Simulation summary

1. Co2In3AgCu4 (Amm2, #38): hybrid DFT (HSE06) (remark: doubtful: it includes the strain energy of another functional's geometry) energy of mixing from CoAg2Cu2 and CoIn2Cu2 in the I4/mmm structure -43.81 meV/atom